r2SCAN predicts that tetragonal CaTiO3 [I4/mcm] (-0.75% uniaxial strain along [110]) has a minimum optical phonon frequency ω_min at the Γ point (imaginary modes negative) of -103.4 cm⁻¹.
HSE06 predicts that SnS2 [Fd-3m] has a calculated band gap of 2.17 eV. In the lab, SnS2 (berndtite, P-3m1) shows a band gap of 2.1 eV.
SevenNet-l3i5 (machine-learned potential) gives CsKSnF6 [P312] (remark: without LO-TO splitting) a highest Γ-point phonon frequency of 500 cm⁻¹.
G0W0+BSE predicts that Ba2BiTaO6 [C2/m] has a median of the optical transition energies of 6.574 eV.